Calculated properties

Compound; Symmetry; System; Method; Remark; Result
orthorhombic PtOF₂; Pca2₁, #29; 2D sheet, 1 layer; r2SCAN; doubtful: it includes the strain energy of another functional's geometry; formation energy -1.09 eV per atom
rhombohedral In₄P₃Sb; R3m, #160; (112̄0) face, 8.5 Å film; HSE06; -; calculated smallest direct gap 1.659 eV
monoclinic InAlGa₃BP₆; Cm, #8; -; HSE06; -; formation energy -0.34 eV per atom
orthorhombic Zr₅Si₃; Fmmm, #69; -; LDA; -; density of states within about 0.4 eV of the Fermi level 0.960 states/eV per atom